First-principles data

Sn on the Se site (SnSe) in zinc-blende ZnSe (neutral defect with 2 unpaired electrons, concentration 1 × 10²⁰ cm⁻³) was studied in r²SCAN + T-matrix and Boltzmann transport (remark: this method missed its lab check; leaves out scattering by the defect's spin or reorientation; rough, as its electronic state depends on the k-points; rough, as a distortion around the defect is nearly unstable), where its reduction of the lattice thermal conductivity at 300 K equals 56 % and its added thermal resistivity at 300 K equals 71 m K/kW.
Within RPBE//r²SCAN+rVV10, the reaction O-AlMeCl* + H → O-AlMe* + HCl (ligand's removal by a hydrogen atom; following O-H* + AlMe2Cl → O-AlMeCl* + CH4; the grafted Al is bonded to one O and one OH of the surface) on low-cristobalite SiO2(101) carrying 4.9 single (Q³) SiOH groups per 100 Å² (in-plane supercell area of 1.63 nm²) (remark: not checked against measurements; no other adsorption site was searched) is found to have an adsorption energy before reaction (negative if bound) of 0.08 eV.
The band of the in-plane vibration of H bonded to three Mo (the lower in wavenumber of 2 such; one mode per cell) at the reacting site after the step NMe2* → MeN=CH2* + H* (earlier: NMe2 is adsorbed alone) on clean Mo(110) surface (in-plane cell area of 1.1 nm²) was studied in r²SCAN+rVV10 (remark: not checked against measurements; the product may have lower forms), where its infrared intensity (per cell, field normal to the surface) equals 0.0 km/mol.
Within PBE0-D3(BJ)//ωB97X-D3(BJ), the reactant complex of the gas-phase oxidative addition Rh(EtCp) + SiHCl3 → RhH(SiCl3)(EtCp) (triplet) (remark: not checked against measurements) is found to have an enthalpy at 298 K relative to the separated reactants of -77.4 kJ/mol.
A Zn atom (bonded to 4 O; 2.85 Å from the defect) at an O vacancy holding one H (charge +1; as H on metal; the missing O was bonded to 1 In, 1 Ga and 2 Zn; nearest metals Zn at 1.9 Å, Zn at 2.0 Å, Ga at 2.4 Å, In at 2.4 Å and Zn at 2.9 Å) in amorphous In-Ga-Zn oxide (In:Ga:Zn = 1:3:6) was studied in HSE06 on r²SCAN geometries (remark: such values missed their lab check; a learned potential made the glass), where its quadrupole coupling C_Q of ⁶⁷Zn equals 30.4 MHz.
Ga on In's site at the P core of the 30° Shockley partial in InP (F-43m) (Burgers vector 1/6⟨112⟩, line along ⟨110⟩, glide plane (111), core structure: glide set, with its core atoms paired along the line, one defect per 16.7 Å of line) was studied in DFT-r2SCAN (remark: this method missed its lab check in Si), where its binding energy to the dislocation (positive if they attract, Fermi level 0.49 eV above the valence band) equals 0.15 eV and its binding energy to the dislocation (positive if they attract, Fermi level 0.99 eV above the valence band) equals 0.15 eV.
Within DFT-HSE06, Cr_i migration in sinoite (Si2N2O) (path: the lowest for long-range travel along one line, charge +2) (remark: a rival form or path lies close; the supercell may bias an open shell's anisotropy; not checked against measurements) is found to have a slope of the migration barrier with tensile biaxial strain in the (001) plane of -28 meV/% and a slope of the migration barrier with tensile strain under uniaxial stress along [100] of -11 meV/%.
The reaction MoF6 → MoF5* + F* (dissociative adsorption) on Pt(111) clean surface (A = 1.07 nm² per surface cell) was studied in RPBE//r²SCAN+rVV10 (remark: not checked against measurements; its electronic state is in doubt), where its reaction energy (from the separated reactants to the product) equals 1.71 eV.
the ReCl4 + SiCl4 abstraction channel of the gas-phase ReCl5 + SiCl3 reaction was studied in CCSD(T)//ωB97X-D3(BJ) (remark: the same calculation in ωB97M-V missed its lab check on transition metals' reaction enthalpies; strong spin-orbit coupling is left out), where its reaction enthalpy at 298 K equals -196.2 kJ/mol.
Within r²SCAN+rVV10, W/Nb(100) (single adatom) (remark: the program warned about an electronic state) is found to have a distance to the nearest Nb atom (at the easiest hop's saddle) of 2.35 Å, a height above the clean surface's outermost atom (at the easiest hop's saddle) of 1.03 Å, a Bader charge (at the easiest hop's saddle) of -0.84 e and a magnitude of its Hirshfeld spin moment (at the easiest hop's saddle) of 0.14 μB.
Within binary-encounter-Bethe (BEB) theory on G0W0 levels//ωB97X-D3(BJ), gaseous Te(OH)(OMe) (name: hydroxo(methoxo)tellurium) (remark: not checked against measurements) is found to have a total electron-impact ionization cross section at 70 eV of 11.9 Å², a total electron-impact ionization cross section at 100 eV of 11.5 Å², a total electron-impact ionization cross section at 200 eV of 9.19 Å², a total electron-impact ionization cross section at 500 eV of 5.42 Å² and a total electron-impact ionization cross section at 1000 eV of 3.29 Å².
Rh on the Ga site (RhGa) in ordered Ga0.875Al0.125As (F-43m, cubic) (ordered-alloy cell, site 4a, As coordination number 4, mean interatomic distance to these As atoms 2.46 Å) was studied in r²SCAN with HSE06 band edges (remark: a charge may not be stable), where its highest stable charge equals 2 e and its lowest stable charge equals -2 e.